Simulation summary

[r²SCAN] δ-WN [P6̄m2, No. 187], +1.6% uniaxial strain along [1-100]: average DOS within approximately ±0.2 eV of the Fermi level = 0.495 states/eV per atom, Fermi-surface average of v_F = 7.239 10⁵ m/s, strain energy per atom = 4.077 meV/atom, stress along the uniaxial loading direction (positive for tension) = 8.413 GPa